DFT-PBEsol gives the band of the Si-O stretch of OH bonded to Si (mixed with the motion of the slab's own bonds; bend of OH bonded to Si; 2 modes per cell) at the reacting site after the step O-H* + SiH2I2 → O-SiH2I* + HI on α-cristobalite SiO2(101) with 4.9 single silanols per nm² (1.6 nm² cell) (remark: such values missed their lab check in r2SCAN+rVV10; the product may have lower forms) a harmonic band position averaged over modes with intensities as weights of 930 cm-1.

RPBE at r2SCAN's lattice gives C in an interstitial position (C_i) in beta-N4Si3 (charge +1, C1 symmetry, local vibrational mode: the highest of 2, mainly a stretch of N-C) a harmonic wavenumber of 1343 cm-1.

rev-vdW-DF2 predicts that the band of the rock of CH2 bonded to C and N (mixed with the rock of CH3 bonded to C; 4 modes per cell) at the reacting site after the step Hf(NEtMe)4 → Hf(NEtMe)3* + NEtMe* on bare Si(100), with buckled dimers (p(2×2)) (1.2 nm² cell) (remark: the product may have lower forms) has a harmonic band position averaged over modes with intensities as weights of 776 cm-1.

DFT-PBEsol predicts that the band of the rock of CH3 bonded to C (mixed with the twist of CH2 bonded to C and Zn; wag of CH2 bonded to C and Zn; the lower in wavenumber of 2 such; 2 modes per cell) at the reacting site after the step O-H* + ZnEt2 → O-ZnEt* + C2H6 on hydroxylated m-HfO2(-111) with 2.3 terminal and 2.3 bridging OH groups per nm² (cell covering 1.3 square nanometres) (remark: such values missed their lab check in r2SCAN+rVV10; the product may have lower forms) has a harmonic band position averaged over modes with intensities as weights of 907 cm-1.